Calculations on an O atom (bonded to 2 In and 2 Zn; 3.71 Å from the defect) at interstitial H (charge -1; as H on metal; nearest metals Ga at 1.6 Å, Zn at 2.1 Å, Ga at 3.2 Å, Zn at 3.4 Å and In at 3.7 Å) in amorphous InGaZnO4 of low density (4.75 g/cm³) with r2SCAN (remark: not checked against measurements; a learned potential made the glass; usually not the lowest form at this charge; without the cell's charged background, about 0.2 eV higher per unit of positive charge; with the core hole its sign may differ) yield an initial-state ΔBE(O 1s) vs. the O mean in the defect-free film of -0.17 eV and a ΔEB(O 1s, initial state) with respect to the same site in the defect-free cell of -0.10 eV.